DFT results

When RuO2 in P42/mnm (rutile-type structure, uniaxial tension along [001], other stresses relaxed) is calculated with r2SCAN (remark: past the first instability in r2SCAN), the d_min(Ru–O) at peak stress (neighbor pairs of the unstrained lattice) is 1.86 Å and the longest Ru-O distance at maximum stress among pairs that are neighbours in the undeformed lattice is 2.22 Å.